Calculated properties

compound  space group  system  functional  remark  result
hcp Pb  P63/mmc  (0001) surface, 8.8 Å film  GGA-PBEsol  -  average nearest-neighbor distance 3.439 Å; film thickness t from the outermost nuclear positions 5.756 Å; shortest interatomic contact 3.439 Å
thenardite (Na2SO4)  Fddd  Pt substituting for Na, 1 in 8  r2SCAN meta-GGA  -  net spin magnetisation per cell 0.999 μ_B; maximum local spin moment 0.802 μ_B
WSiC₂  #186  -  GGA-PBE  -  density of states within about 0.2 eV of the Fermi energy 0.464 states/eV per atom; GH 98.53 GPa; Hill-averaged Young's modulus 257.2 GPa; elastic constant C11 388.6 GPa; elastic constant C12 132.0 GPa; elastic constant C13 121.1 GPa
CdPtY  #107  -  GGA-PBEsol  -  unit cell dimension a 3.654 Å; unit-cell edge length c 9.179 Å
MnS  Fm-3m  (110) surface, 8.5 Å film  PET-OMat-S (machine-learned potential)  -  E_surf 0.76 J m⁻²
CoNiSi2  Pmc21  (010) surface, 17.5 Å film  GGA-PBE  -  workfunction 4.18 eV
Janus SnSSe  #156  2D slab, 1 layer  DFT-LDA  doubtful  IP 6.19 eV
NbNiO₄ (010)  #13  10.9 Å film  r2SCAN+rVV10  doubtful: the gap is so narrow that the bands may be crossed or inverted  theoretical electronic band gap 0.06 eV